Sc2HfIr3 (space group #65)
functional: r2SCAN
reflectance trough wavelength: 490 nm
R_min at the reflectivity dip: 39 %